Within hybrid DFT (HSE06), the complex formed by a substitutional gold atom and an iron interstitial in c-silicon (charge -1, spin 2, about Cs symmetry, nucleus: Si with 3 Si at 2.33 to 2.34 Å, 1 Au at 2.41 Å and 1 Fe at 2.88 Å, 2.88 Å from the atom with the most spin) (remark: the ground state is unsure; the isotropic part lacks core polarization) is found to have an eigenvalue of A(²⁹Si) closest to zero of -10.3 MHz, a middle principal silicon-29 HFC value by magnitude of -11.0 MHz and a largest-magnitude principal value of the ²⁹Si hyperfine tensor of -12.7 MHz.